Simulation summary

Compound	Case	Functional	Remark	log10 k_∞ (s⁻¹), upper bound, 200 °C	log10 k_∞ (s⁻¹), upper bound, 300 °C	log10 k_∞ (s⁻¹), upper bound, 400 °C
gas-phase reaction Co(allyl)(CO)3 → Co(allyl)(CO)2 + CO	-	a collision-limit estimate on r²SCAN-D4//PBE0-D3(BJ)	not checked against measurements	3.4	6.0	7.8
the gas-phase reaction MgCp(NEtMe) → MgCp + NEtMe	-	a collision-limit estimate on PBE0-D3(BJ)	not checked against measurements	-11.4	-6.2	-2.6
gas-phase reaction Sn(OH)4 → Sn(OH)3 + OH	-	a collision-limit estimate on PBE0-D3(BJ)	not checked against measurements	-20.6	-13.9	-9.2
gas-phase reaction SnMe3(OSiH3) → SnMe2(OSiH3) + Me	-	a collision-limit estimate on r²SCAN-D4//PBE0-D3(BJ)	not checked against measurements	-10.8	-5.8	-2.2
gas-phase reaction [Cd(OEt)2]2 → 2 Cd(OEt)2	-	a collision-limit estimate on ωB97M-V//PBE0-D3(BJ)	not checked against measurements	0.6	3.8	6.1
gas-phase reaction InCl2(dmae) → InCl2 + dmae	dmae: 2-dimethylaminoethoxo	a collision-limit estimate on CCSD(T)//PBE0-D3(BJ)	not checked against measurements	-24.5	-16.6	-11.1
gas-phase reaction Ag(hfac)(SMe2) → Ag(hfac) + Me2S	hfac: hexafluoroacetylacetonato	a collision-limit estimate on ωB97M-V//PBE0-D3(BJ)	not checked against measurements	6.0	8.2	9.7
gas-phase reaction Fe(CO)4(thf) → Fe(CO)3(thf) + CO	thf: tetrahydrofuran	a collision-limit estimate on r²SCAN-D4//PBE0-D3(BJ)	not checked against measurements; a ground state's spin is unsure	4.8	7.4	9.2
gas-phase reaction SeF2 → SeF + F	-	a collision-limit estimate on r²SCAN-D4//PBE0-D3(BJ)	not checked against measurements	-22.3	-15.6	-10.8
the gas-phase reaction Hf(NEtMe)(OMe)3 → Hf(NEtMe)(OMe)2 + OMe	-	a collision-limit estimate on ωB97M(2)//PBE0-D3(BJ)	not checked against measurements	-35.0	-25.5	-18.9
gas-phase reaction [Cu(OH)]2 → 2 Cu(OH)	-	a collision-limit estimate on ωB97M-V//PBE0-D3(BJ)	not checked against measurements; unsure, as CCSD(T) disagrees	-3.9	-0.3	2.2
gas-phase reaction SiMe3(NHtBu) → SiMe3 + NHtBu	-	a collision-limit estimate on r²SCAN-D4//PBE0-D3(BJ)	not checked against measurements	-23.3	-15.7	-10.4